Within GW (G0W0@r2SCAN), ScGaF6 [R-3] is found to have a computed minimum direct energy gap of 11.33 eV.
Within LDA, AgCl<sub>5</sub>Na<sub>4</sub> [Immm] is found to have a computed minimum direct energy gap of 2.953 eV.
Within CAM-B3LYP, HgZn4SeTe4 [Cm] (at 1.5 GPa) is found to have a computed minimum direct energy gap of 4.235 eV.
hexagonal SrNiO3 [P63/mmc] (-3% uniaxial strain along [1-100]) was studied in HSE, where its computed minimum direct energy gap equals 3.298 eV, its hole effective mass (harmonic mean over directions) equals 2.197 m_0, its elastic strain energy equals 5.808 meV per atom and its tension-positive uniaxial stress equals -5.303 GPa.
C<sub>2</sub>H<sub>3</sub>N [P2<sub>1</sub>/c] (pressurized to 1.5 GPa) was studied in HSE06+D3(BJ), where its computed minimum direct energy gap equals 8.107 eV.
Sr3In2O6 [I4/mmm] (+1.5% biaxial strain in the (001) plane, other dimensions held) was studied in GGA-PBEsol, where its computed minimum direct energy gap equals 1.474 eV.
Within LDA, SnS [P21/m] (on the lattice of SnSe) is found to have a computed minimum direct energy gap of 1.020 eV. Measurements on unstrained SnS (α, orthorhombic) find a smallest direct gap of 1.3 eV.
Be<sub>2</sub>F<sub>5</sub>K [C2] (uniaxial strain ∥ [001]: +1%) was studied in HSE, where its computed minimum direct energy gap equals 9.473 eV, its elastic strain energy equals -0.048 meV per atom and its tension-positive uniaxial stress equals 0.230 GPa.
Ga5PSb4 [I-4] (at 3 GPa) was studied in HSE, where its computed minimum direct energy gap equals 1.437 eV.
Within GW (G0W0@HSE06), Cs<sub>3</sub>CuPRb<sub>2</sub>Sb [R3m] is found to have a computed minimum direct energy gap of 2.344 eV.
Within rev-vdW-DF2, AuBiTe [C2/c] is found to have a computed minimum direct energy gap of 0.548 eV.
Within vdW-DF3-opt2, SbScSe<sub>3</sub> [P2<sub>1</sub>/m] (+0.8% (001) biaxial strain) is found to have a computed minimum direct energy gap of 0.897 eV.
As<sub>2</sub>O<sub>3</sub> [R3m] (uniaxial strain ∥ [1-100]: -2%) was studied in HSE06+D3, where its computed minimum direct energy gap equals 4.688 eV, its hole effective mass (harmonic mean over directions) equals 1.234 m_0, its elastic strain energy equals 3.114 meV per atom and its tension-positive uniaxial stress equals -2.588 GPa. As measured, unstrained As2O3 (monoclinic, P21/c) has a band gap of 4.0 eV.
Cl<sub>2</sub>HK [P2<sub>1</sub>/m] (constrained to the TlHCl<sub>2</sub> lattice) was studied in DD-RSH-CAM, where its computed minimum direct energy gap equals 9.061 eV.
S<sub>2</sub>SnZn [P6<sub>3</sub>mc] was studied in evGW0@r2SCAN, where its computed minimum direct energy gap equals 2.204 eV.
SnGeSi6 [I-4] (+2.4% biaxial strain in the (100) plane, other dimensions held) was studied in CAM-B3LYP, where its computed minimum direct energy gap equals 3.641 eV.